Computed values

Formula, Space group, System, Theory, Remark, Result
AsSe2S3F, P1, -, r²SCAN+D3(BJ), -, bulk modulus 14 GPa
AuLu2Hf, P4/mmm, -, PET-OMat-S (machine-learned potential), -, lowest optical phonon at the zone centre (negative if imaginary) 69.62 cm⁻¹
ZrV2Ru3, P4/mmm, -, PET-MAD-S 1.6 (machine-learned potential), -, bulk modulus 167 GPa
SnSr2O3Se, Ama2, -, r²SCAN+rVV10, -, formation energy -2.27 eV/atom
AgCuAl, I4mm, -, DFT (r2SCAN), doubtful: it relaxed to a cell whose proportions differ from the given one's by over 8%, formation energy -0.09 eV/atom
Al3P2As, Imm2, -, DFT (PBEsol), -, volume 21.2 Å³/atom
PtZr6Sb2, P-62m, (11-20) in-plane biaxial strain of +1.2%, MS-B86bl, -, volume 22.2 Å³/atom
Hf6N2O, P-31m, -, HISS, -, calculated band gap 0.00 eV
GaGeSb, P-3m1, -, PET-OMAD-S (machine-learned potential), -, volume 26.8 Å³/atom
Zn3Cd4S6Se, R3m, (0001) in-plane biaxial strain of +1%, SevenNet-l3i5 (machine-learned potential), -, lowest optical phonon at the zone centre (negative if imaginary) 23.16 cm⁻¹
CuH4WNS4, I-4, -, MACE-MPA-0+D3(BJ) (machine-learned potential), -, formation energy -0.53 eV/atom
Al4PdCu3Zr4, P2/m, -, DFT (r2SCAN), -, net magnetic moment 0.33 μB/atom